DFT results

With r2SCAN, we obtain for Tl₃TaS₄ (space group I4̄3m, No. 217) (remark: without LO-TO splitting) a highest optical phonon frequency at Γ of 429 1/cm.